Computed values

hydroxylated rutile SnO$_{2}$(110) with 4.7 terminal OH and 4.7 bridging OH per nm², reaction O-Sn(NMe2)3* + H2O → O-Sn(NMe2)2(OH)* + HNMe2 (co-reactant's ligand exchange; following O-H* + Sn(NMe2)4 → O-Sn(NMe2)3* + HNMe2; the grafted Sn is bonded to one O and one OH of the surface), 1.29 nm² simulation cell
functional: r2SCAN+rVV10
remark: sensitive to the slab's thickness
Bader net atomic charge on the reacting Sn atom, transition state: 2.32 e
Bader net atomic charge on the reacting N atom, transition state: -1.21 e
Bader net atomic charge on the reacting O atom, transition state: -1.23 e
Bader net atomic charge on the reacting H atom, transition state: 0.56 e

loss of a neutral N atom from gaseous AsN⁻ to give As⁻, parent molecule: arsenic mononitride
functional: ωB97M-V//ωB97X-D3(BJ)
remark: not checked against measurements
ΔE of dissociation at 0 K: 4.29 eV

the reaction CH3CHCH2* → CH3CHCH* + H* on Al/Rh-terminated RhAl(110)
functional: r2SCAN+rVV10//rev-vdW-DF2
remark: the same calculation in rev-vdW-DF2 missed its lab check
energy barrier for the surface reaction from the adsorbed initial state: 0.59 eV
transition-state level on the energy profile, with the gas-phase reactant as zero: -0.60 eV

wurtzite GaN with 16.7% Mg and 16.7% Zr on the cation sublattice, (0001) film, +2% biaxial strain, one Ga$_{32}$Mg$_{8}$Zr$_{8}$N$_{48}$ SQS, single-domain
functional: DFT (LDA)
remark: not checked against measurements
elastic constant C$_{11}$: 264 GPa
elastic constant C$_{12}$: 119 GPa
elastic constant C$_{13}$: 109 GPa
elastic constant C$_{33}$: 200 GPa
elastic constant C$_{44}$: 83 GPa

Ga1 In1 O4 Zn1 (P2/m, No. 10), ($\mathrm{V_{O}}$–$\mathrm{V_{In}}$) defect complex, cation-ordered, In site with 6 O neighbours (mean 2.19 Å) and O site with 3 In + 1 Zn neighbours (mean 2.12 Å), moment 1 μB in charge state 0 and 0 μB in charge state -1
functional: DFT-r2SCAN
remark: such energies were too low in their lab check
classical (Franck-Condon) emission energy for radiative electron capture at charge 0: 0.88 eV
vertical optical ionization energy, hole to the valence band, initial charge state 0: 0.91 eV

Be-doped wurtzite ZnO with Be on 25% of cation sites, fully relaxed, single Zn$_{36}$Be$_{12}$O$_{48}$ SQS
functional: r2SCAN+rVV10
remark: not checked against measurements
clamped static relative permittivity perpendicular to the c axis: 8.55
ε$_{33}$^S (static): 9.70

the gas-phase ion-pair formation e⁻ + Se(NMe2)2 → Se(NMe2)⁺ + NMe2⁻ + e⁻
functional: r2SCAN-D4//ωB97X-D3(BJ)
remark: not checked against measurements
thermochemical threshold at 0 K: 8.91 eV

the aqueous cleavage of the Ge-Ge bond of Ge(GeH3)2(OH)-GeH3 (a cluster model of germanium) by HF, 3 further explicit waters, etchant at 1 mol/L, an alternative to the lowest path found, direct path with no adduct
functional: ωB97M-V/SMD//B3LYP-D4
remark: this method missed its lab check; rough, as a constrained structure stands in for a saddle; ωB97M-V's barriers for Ge and SiGe are far above those from measured etch rates
ΔG‡(25 °C, largest rise from reactants or any earlier minimum): 136.1 kJ mol⁻¹

an isolated pair of neutral Be and Hf atoms, lowest electronic state found, relative to the separate atoms
functional: scalar-relativistic ωB97M-V
remark: not checked against measurements
interaction energy ΔE$_{int}$ at 0.15 Å: 8588.4 eV
interaction energy ΔE$_{int}$ at 0.2 Å: 4739.7 eV
interaction energy ΔE$_{int}$ at 0.25 Å: 2867.9 eV
interaction energy ΔE$_{int}$ at 0.3 Å: 1865.4 eV
interaction energy ΔE$_{int}$ at 0.35 Å: 1270.4 eV
interaction energy ΔE$_{int}$ at 0.4 Å: 888.4 eV

t-phase Hf$_{0.5}$Zr$_{0.5}$O$_{2}$ (space group P42/nmc) with 6.25 cation% Ga and 6.25 cation% Ta, fully relaxed, single Hf$_{14}$Zr$_{14}$Ga$_{2}$Ta$_{2}$O$_{64}$ SQS
functional: r2SCAN+rVV10
remark: the tetragonal cell is distorted, and is tetragonal only on average
effective coordination number (ECN) of Ga: 4.0
average bond distance of Ga to its bonded neighbors: 1.877 angstrom
effective coordination number (ECN) of Hf: 6.3
average bond distance of Hf to its bonded neighbors: 2.122 angstrom
effective coordination number (ECN) of Zr: 6.4
average bond distance of Zr to its bonded neighbors: 2.135 angstrom

the reaction MoO(Cp)* → Mo(Cp)* + O* on Mo(321)
functional: harmonic transition-state theory on optB88-vdW//rev-vdW-DF2
remark: the same calculation in rev-vdW-DF2 missed its lab check on barriers
log10 of the forward rate coefficient in s⁻¹ at 200 °C: 7.9
log10 of the forward rate coefficient in s⁻¹ at 300 °C: 8.8
log10 of the forward rate coefficient in s⁻¹ at 400 °C: 9.4
log10 of the reverse rate coefficient in s⁻¹ per surface site at 300 °C, for unit coverages of the reacting species: 9.4

HBr on clean monoclinic ZrO$_{2}$($\bar{1}$11), coverage 0.75 × 10¹⁴ cm⁻², molecular state
functional: r2SCAN+rVV10
remark: at best metastable, as a reacted form is lower in r2SCAN+rVV10
Q$_{Bader}$(adsorbate), net: 0.04 e
shift in the local vacuum level above the surface upon adsorption: -0.30 eV

monoclinic (P21/c) Hf0.5Zr0.5O2 with Al on 6.25% of the cation sites, Ga on 6.25% of the cation sites and compensating vacancies on 3.12% of the O sites, stress-free, one quasi-random Hf14Zr14Al2Ga2O62 cell
functional: HSE06 on r2SCAN+rVV10 geometries
remark: not checked against measurements; the polar phase is strongly distorted
energy referenced to the polar Pca21 structure: -60.8 meV per formula unit

perovskite BaTiO3 with 1 Sn for Ti in 8 formula units, stress-free, space group R3m, pseudocubic axes a ≤ b ≤ c
functional: r2SCAN+rVV10
remark: not checked against measurements; the cell is polar, so this may be a frozen ferroelectric's response; includes local shifts around the defects
ionic polarization calculated from formal charges: 19.6 μC cm⁻²

wurtzite GaN, ($\mathrm{N_{i}}$–$\mathrm{Al_{Ga}}$) defect complex, charge +2, spin 1/2, about C1 symmetry, nucleus: Ga with 4 N at 1.94 to 1.96 Å, 3.95 Å from the atom with the most spin
functional: DD-PBE0 on HSE06 geometries
remark: the isotropic part lacks core polarization
isotropic hyperfine parameter a(⁶⁹Ga): -7.70 MHz
anisotropic part (A∥ − a$_{iso}$)/2 of the ⁶⁹Ga hyperfine interaction: 0.49 MHz

pristine Ru(0001), reaction [C4H10O3P]H* + Hf(NMe2)4 → [C4H10O3P]Hf(NMe2)3* + HNMe2 (Hf(NMe2)4 = tetrakis(dimethylamido)hafnium) at a full inhibitor layer of butylphosphonic acid (bound by BuPO3H2 → PC4H10O3* + ½ H2; 5.7 per nm²), 1.57 nm² periodic slab model
functional: optB88-vdW//r2SCAN+rVV10
remark: not checked against measurements; a lower path may exist; from a constrained structure, not a true saddle; the reference layer relaxed to a lower form
TS energy relative to separated reactants: 5.11 eV
energy barrier with respect to the adsorbed state: 5.96 eV

Ba1 Cd11 (I4$_{1}$/amd, No. 141), geometry optimized at the r²SCAN level
functional: LAK
G/A (ballistic) across (001): 0.213 ×10¹⁵ S/m²
G/A (ballistic) across (100): 0.252 ×10¹⁵ S/m²
G/A (ballistic) across (110): 0.244 ×10¹⁵ S/m²
G/A (ballistic) across (101): 0.233 ×10¹⁵ S/m²
G/A (ballistic) across (111): 0.241 ×10¹⁵ S/m²

HfF$_{4}$(100) + 1 HfF$_{4}$ unit, reaction Hf* + 4 F* + HI(g) → HfF3I(g) + HF(g) at the added Hf atom (originally bonded to 6 F), in-plane supercell area: 1.52 nm2
functional: RPBE//r2SCAN+rVV10
remark: r2SCAN+rVV10 missed its lab check on which materials etch
overall energy of reaction per atom etched: 0.22 eV

atomic F adsorbed on Ru/Si-terminated CsCl-type RuSi(110)
functional: detailed balance with unit sticking on optB88-vdW//rev-vdW-DF2
remark: the same calculation in rev-vdW-DF2 missed its lab check on binding energies
log10(k$_{des}$/s⁻¹) at 200 °C: -36.1
log10(k$_{des}$/s⁻¹) at 300 °C: -27.3
log10(k$_{des}$/s⁻¹) at 400 °C: -21.1

CCHCHCHCCHCH$_{2}$CO* dissociation into CH$_{2}$CHCCHCHCHC* and CO* on Rh(111)
functional: r2SCAN+rVV10//rev-vdW-DF2
remark: the same calculation in rev-vdW-DF2 missed its lab check; the slab's lower magnetic state isn't used
energy barrier for the surface reaction from the adsorbed initial state: 0.79 eV

Hf$_{0.5}$Zr$_{0.5}$O$_{2}$:Al (Pca2₁, 6.25% cation-site substitution, 1.56% of O sites vacant for charge balance), -1% biaxially strained (001) film, disorder represented by a single Hf$_{15}$Zr$_{15}$Al$_{2}$O$_{63}$ SQS, concerted polarization flip along the tetragonal pathway
functional: DFT (LDA)
remark: the same calculation in r2SCAN+rVV10 missed its lab check; the tetragonal structure is distorted; real films switch at far lower fields
ideal coercive field from the steepest point of the switching energy profile, forward: 9.4 MV/cm
backward intrinsic coercive field (maximum-slope estimate from the switching path): 5.6 MV/cm

alpha-quartz SiO2 (P3221), N on O's site next to interstitial Cu, charge +1, spin 1/2, about C1 symmetry
functional: DFT-HSE06
integrated spin density summed over all Cu sites: 0.66 electrons
integrated spin density summed over all N sites: 0.21 electrons
integrated spin density summed over all O sites: 0.12 electrons
integrated spin density summed over all Si sites: 0.01 electrons

clean Si(001)-2×1 with rebonded SB steps, reaction Si3H8(g) → SiH(SiH3)2* + H* (dissociative adsorption) at the two atoms of the upper terrace's last dimer (bare Si and bare Si), 4.73 nm² cell
functional: r2SCAN+rVV10
remark: the steps were kept buckled, though a level form with spins is lower in some methods
length of the newly formed Si-Si bond in the product: 2.35 angstrom
new H-Si bond length in the product: 1.49 angstrom

HCl on the clean W-terminated WC(0001) surface, coverage 1.14 per nm², reacted: split into Cl (on W) and H (on W), 1 Cl-H bond opened
functional: vdW-DF2
remark: the same calculation in r2SCAN+rVV10 missed its lab check; other products may be lower
reactive chemisorption energy, gas-phase reference (negative = exothermic): -2.60 eV